DFT-r2SCAN predicts that HfMo₂VO₈ [P-4m2, no. 115] has a magnetic moment per atom of 0.1 Bohr magnetons per atom.

DFT-PBEsol gives Ir₂NiCuAl₄ [Cmmm, no. 65] (-1.2% [010] uniaxial strain) a density of states within about 0.2 eV of the Fermi energy of 0.295 states/eV per atom, a strain energy per atom of 0.780 meV atom⁻¹ and a longitudinal stress in uniaxial tension (+) or compression (−) of -1.585 GPa.

PET-OMAD-S (machine-learned potential) gives TaMo₇ [C2/m, no. 12] (P = 16 GPa) a mean atomic volume of 15 A^3/atom.

Experiment gives unstrained GaN (hexagonal, P63mc) a refractive index of 2.33 (at 1240 nm, at 1 eV). Experiment gives unstrained GaN (wurtzite, P63mc) an electronic permittivity of 5.35 (high-frequency). DFT-PBEsol predicts that wurtzite GaN [P63mc] (+2% uniaxial strain along [0001], other dimensions held) has a frequency of the lowest Γ-point optical mode (negative values denote imaginary frequencies) of 137.6 cm^-1, an average high-frequency dielectric constant of 5.984 and a static refractive index n(0) averaged over directions of 2.446.

DFT-PBEsol predicts that a free-standing 2D crystal of VCrCl₆ (-1% in-plane uniaxial strain perpendicular to the shortest lattice vector) has a valence band maximum below the vacuum level of 5.8 eV.

MACE-MPA-0 (machine-learned potential) predicts that ReMoO₆ [P4/nmm, no. 129] (-1.5% biaxial strain parallel to (001)) has a mean atomic volume of 14 A^3/atom.

DFT-PBE predicts that Na5LiF6 [C2/m] (-1.5% uniaxial strain along [100], other dimensions held) (remark: doubtful) has a reciprocal of the direction-averaged inverse hole effective mass of 2.574 m_0.

DFT-PBE predicts that YCd₄PO₄ [P4/mmm, no. 123] (+2.4% biaxial strain in (001), no Poisson relaxation) has an average distance from each atom to its closest neighbor of 2.340 angstrom, a shortest bond length from O to its first coordination sphere of 2.226 angstrom and a first-shell O bond distance (max.) of 2.386 angstrom.

DFT-PBEsol predicts that LiFe6SnGe3 [R3m] has a ΔH_f of -0.1 eV/atom.

In the lab, RuO2 (Pa-3) shows a bulk modulus of 399 GPa (cubic Pa-3). DFT-r2SCAN gives pyrite-type ruthenium dioxide a B_0 of 312 GPa.

AM05 gives cubic PbTiO3 [Pm-3m] (remark: doubtful) an average electron effective mass of 0.65 m_0.

DFT-PBE gives PrMn₂Ge₂C [P4/mmm, no. 123] a magnetic moment per atom of 0.7 Bohr magnetons per atom.

DFT-PBEsol predicts that TaAs (tantalum arsenide) [I4₁md, no. 109] (-3% biaxial strain parallel to (110)) (remark: doubtful: the gap is so narrow that the bands may be crossed or inverted) has a computed band-gap energy of 0.0 eV.

DFT-PBEsol gives B-tantalum pentoxide an average electron effective mass of 1.75 m_0.

optB88-vdW predicts that ordered Ta₀.₅Nb₀.₅S₂ [P-3m1, no. 164] (+2.4% [1-100] uniaxial strain) has a density of states within about 0.4 eV of the Fermi energy of 0.495 states/eV per atom.

DFT-PBE gives La₂BiAlO₆ [P4/mmm, no. 123] (remark: doubtful) a density of states within about 0.2 eV of the Fermi energy of 0.158 states/eV per atom.